Computed values

WC run on rhombohedral Al2Ga2BAs5 in R3m, rhombohedral (remark: doubtful: the gap is so narrow that the bands may be inverted) finished: mean electron mass = 0.06 m_e